Computed values

Compound & Symmetry & Case & Theory & Result \\
\hline
D019 MoCo$_3$ & - & aluminum dopant on a molybdenum site ($\mathrm{Al_{Mo}}$), 25% Al & SOGGA & density of states N(E) averaged over approximately E$_F$ ± 0.4 eV 1.112 states/eV per atom; net spin magnetic moment per cell 0.000 μB; maximum site-projected spin moment 0.000 μB \\
Ca2MgCo2 & C2/m & - & optB88-vdW & net spin moment 0.27 μ_B/atom \\